Formula  Case  Method  Remark  Result
amorphous indium gallium zinc oxide with an atomic ratio of In:Ga:Zn = 1:1:2  Ga atom (with a share of the trapped electrons; neighbours O at 1.85, 1.85 and 1.87 Å; nearest metal In at 2.56 Å; 2.82 Å from the defect) at interstitial H (charge -1; as a hydroxyl; nearest metals Ga at 2.5 Å, In at 2.7 Å, Ga at 2.8 Å, In at 3.0 Å and Zn at 3.1 Å)  HSE06 ΔSCF on r2SCAN geometries  not checked against measurements; a learned potential made the glass; the structure isn't a minimum in HSE06; metals trap two of the electrons, and in HSE06 such forms are almost never as stable as charge +1; includes a lasting rearrangement of the glass; without the cell's charged background, about 0.2 eV higher per unit of positive charge  core-level Ga 2p binding-energy shift (relative to its element's mean in the defect-free film) -0.53 eV
wurtzite GaN  pair made of a Sn atom occupying a Ga lattice site and a N-site vacancy, charge +2, atom: Ga with 3 N at 1.89 to 1.90 Å, 2.1 Å from the defect  HSE06 ΔSCF on r2SCAN geometries  such values missed their lab check, which had only other elements  core-level Ga 2p binding-energy shift (relative to the perfect crystal) 1.36 eV
amorphous indium gallium zinc oxide with an atomic ratio of In:Ga:Zn = 3:1:2  Ga atom (neighbours O at 1.80, 1.84, 1.85 and 1.87 Å; nearest metal Zn at 2.87 Å), quenched sample no. 3, free of defects  r2SCAN ΔSCF  not checked against measurements; a learned potential made the glass  core-level Ga 2p binding-energy shift (relative to its element's mean in the defect-free film) -0.25 eV
InGaZnO4 in the amorphous phase  Ga atom (neighbours O at 1.84, 1.85 and 1.87 Å; H at 1.57 Å; nearest metal Zn at 2.96 Å; 1.57 Å from the defect) at an O vacancy holding one H (charge +1; as H on metal; the missing O was bonded to 1 In, 1 Ga and 2 Zn; nearest metals Ga at 1.9 Å, In at 2.3 Å, Zn at 2.6 Å, Zn at 3.1 Å and In at 3.6 Å)  LAK ΔSCF on r2SCAN geometries  not checked against measurements; a learned potential made the glass; includes a lasting rearrangement of the glass; without the cell's charged background, about 0.2 eV higher per unit of positive charge  core-level Ga 2p binding-energy shift (relative to its element's mean in the defect-free film) -0.14 eV
a-InGaO (In:Ga = 1:2)  Ga atom (neighbours O at 1.85, 1.86 and 1.86 Å; H at 1.53 Å; nearest metal Ga at 2.94 Å; 1.53 Å from the defect) at interstitial H (charge -1; as H on metal; nearest metals Ga at 1.5 Å, Ga at 2.1 Å, In at 2.8 Å, Ga at 2.8 Å and In at 2.9 Å)  r2SCAN ΔSCF  not checked against measurements; a learned potential made the glass; usually not the lowest form at this charge; without the cell's charged background, about 0.2 eV higher per unit of positive charge  core-level Ga 2p binding-energy shift (relative to its element's mean in the defect-free film) -0.39 eV
zinc-blende AsGa  Ga-on-As antisite defect, charge -2, atom: Ga with 4 Ga at 2.36 Å, part of the defect  PBEsol ΔSCF on r2SCAN geometries  such values missed their lab check, which had only other elements; one k-point can split like atoms by about 0.3 eV  core-level Ga 2p binding-energy shift (relative to the perfect crystal) -2.00 eV
amorphous Ga-Zn oxide (Ga:Zn = 5:1)  Ga atom (with a share of the trapped electrons; neighbours O at 1.88, 1.92 and 1.94 Å; nearest metal Ga at 2.41 Å; 3.23 Å from the defect) at interstitial H (charge -1; as a hydroxyl; nearest metals Ga at 2.3 Å, Ga at 2.4 Å, Ga at 2.4 Å, Ga at 2.9 Å and Ga at 3.0 Å)  LAK ΔSCF on r2SCAN geometries  not checked against measurements; a learned potential made the glass; metals trap two of the electrons, and in HSE06 such forms are almost never as stable as charge +1; without the cell's charged background, about 0.2 eV higher per unit of positive charge  core-level Ga 2p binding-energy shift (relative to its element's mean in the defect-free film) -0.61 eV
Al2O3-covered, arsenic-terminated In0.5Ga0.5As(001)  Ga atom (bonded to 3 As at 2.57 to 2.81 Å; 2.7 Å from the defect's centre; 2.4 Å into the In0.5Ga0.5As from the interface) at O on As's site with added H (charge 0; 4.4 Å into the In0.5Ga0.5As from the interface) in a stack  HSE06 ΔSCF  atoms' shifts narrowly missed their lab check; one small model of the interface; the alloy is an ordered stand-in  core-level Ga 2p binding-energy shift (relative to the mean line inside the In0.5Ga0.5As without the defect) -0.44 eV
amorphous In-Ga oxide (In:Ga = 1:1)  Ga atom (neighbours O at 1.83, 1.85, 1.86 and 1.87 Å; nearest metal Ga at 2.94 Å), defect-free, quenched sample 4  HSE06 ΔSCF on r2SCAN geometries  not checked against measurements; a learned potential made the glass  core-level Ga 2p binding-energy shift (relative to its element's mean in the defect-free film) 0.21 eV
monoclinic Ga2O3  Sb atom occupying a Ga lattice site, charge +2, on the Ga site with 6 O at 1.94 to 2.07 Å, atom: Ga with 6 O at 1.90 to 2.18 Å, 3.1 Å from the defect  PBEsol ΔSCF on r2SCAN geometries  such values missed their lab check, which had only other elements  core-level Ga 2p binding-energy shift (relative to the same site in the perfect crystal) 0.89 eV; core-level Ga 2p binding-energy shift (relative to the mean over Ga's sites in the perfect crystal) 0.83 eV
amorphous indium gallium zinc oxide with an atomic ratio of In:Ga:Zn = 5:1:3  Ga atom (neighbours O at 1.84, 1.85, 1.85 and 1.90 Å; nearest metal Zn at 2.99 Å), quenched sample no. 4, free of defects  HSE06 ΔSCF on r2SCAN geometries  not checked against measurements; a learned potential made the glass  core-level Ga 2p binding-energy shift (relative to its element's mean in the defect-free film) -0.08 eV
amorphous indium gallium zinc oxide with an atomic ratio of In:Ga:Zn = 1:4:1  Ga atom (neighbours O at 1.88, 1.92, 1.93, 1.95 and 1.97 Å; nearest metal Ga at 2.93 Å; 2.12 Å from the defect) at an O vacancy (charge +2; the missing O was bonded to 3 Ga; nearest metals Ga at 1.8 Å, Ga at 2.1 Å, Ga at 2.3 Å, In at 2.8 Å and Ga at 3.3 Å)  HSE06 ΔSCF on r2SCAN geometries  not checked against measurements; a learned potential made the glass; includes a lasting rearrangement of the glass; without the cell's charged background, about 0.2 eV higher per unit of positive charge  core-level Ga 2p binding-energy shift (relative to its element's mean in the defect-free film) 0.10 eV